Simulation summary

Formula  Symmetry  Case  Functional  Vacuum work function [eV]
Co2Ni(001) surface  Cmcm, orthorhombic  outermost layer Co2Ni, subsurface Co2Ni  r2SCAN  4.96
GaPd2U(110) surface  Pnma, orthorhombic  outermost layer PdGa, subsurface UPd  r2SCAN  3.87